DFT results

K2CdGeSe4 (I-42m) was studied in PET-OMat-S (machine-learned potential), where its lowest ω_opt(Γ) (< 0 if imaginary) equals 57.00 1/cm.

orthorhombic Ba₂Pd₂SiGe₅ (Amm2) (+2.4% [010]/[100] shear strain) was studied in SevenNet-0 (machine-learned potential), where its lowest ω_opt(Γ) (< 0 if imaginary) equals 42.45 1/cm.

Measurements on unstrained Bi2O3 (cubic) find a refractive index of 2.42 (at 589 nm). Within DFT (PBEsol), HP-Bi₂O₃ (P31c) ((10-10)-plane biaxial strain: +0.8%) is found to have a lowest ω_opt(Γ) (< 0 if imaginary) of 41.44 1/cm, a one-third of the trace of the high-frequency dielectric tensor of 7.630 and a directionally averaged long-wavelength refractive index of 2.762.

MgRuGa (Pmmm) was studied in HSE06 hybrid DFT, where its lowest ω_opt(Γ) (< 0 if imaginary) equals 153.7 1/cm.